Computed values

[HSE] Li₂HgHF₆(100) in C2/m, 8.4 Å thick film: electronic density of states near the Fermi level (within about 0.2 eV) = 0.321 states/eV per atom
[HSE] CrRh₂, thin film exposing the (001) face, about 11 Å thick, with tungsten in place of the outermost chromium: electronic density of states near the Fermi level (within about 0.2 eV) = 0.543 states/eV per atom
[GGA-PBEsol] Co2PdNi in P-6m2, (11-20) surface, 5.1 Å film: electronic density of states near the Fermi level (within about 0.2 eV) = 1.254 states/eV per atom, spin polarization P close to the Fermi level = -75.15 %, largest atomic spin magnetic moment = 1.959 Bohr magnetons
[r2SCAN+SOC] SrAu₃Sn₃(010) in Pmmn, 11.2 Å thick film: electronic density of states near the Fermi level (within about 0.2 eV) = 0.327 states/eV per atom
[optB88-vdW] Ti4WGe3 in I4/mcm, (101) surface, 9.0 Å film: electronic density of states near the Fermi level (within about 0.2 eV) = 0.992 states/eV per atom
[HSEsol] Ti₄AgZn, thin film exposing the (110) face, about 8 Å thick, with lithium in place of the outermost silver: electronic density of states near the Fermi level (within about 0.2 eV) = 0.419 states/eV per atom, spin polarization P close to the Fermi level = 7.25 %, largest atomic spin magnetic moment = 1.273 Bohr magnetons
[r²SCAN] Mg5Rh4Ga2 in P-1, (001) surface, 22.4 Å film: electronic density of states near the Fermi level (within about 0.2 eV) = 0.312 states/eV per atom
[EV93] ordered RhAs₀.₅Sb₀.₅(001) in P2₁/c, 11.5 Å thick film: electronic density of states near the Fermi level (within about 0.2 eV) = 0.672 states/eV per atom
[r2SCAN+SOC] CaHf₂Ir₂(100) in I4/mmm, 8.8 Å thick film: electronic density of states near the Fermi level (within about 0.2 eV) = 0.727 states/eV per atom
[HSEsol] V4Cr2Mn3 in P-3m1, (11-20) surface, 8.0 Å film: electronic density of states near the Fermi level (within about 0.2 eV) = 0.553 states/eV per atom
[GGA-PBEsol] AgIn₄(110) in I4/m, 4.9 Å thick film (remark: doubtful: the k-mesh, or the interpolation on it, may be too coarse): electronic density of states near the Fermi level (within about 0.2 eV) = 0.309 states/eV per atom
[HSEsol] TiCoSi4 in R-3m, (11-20) surface, 3.6 Å film: electronic density of states near the Fermi level (within about 0.2 eV) = 0.333 states/eV per atom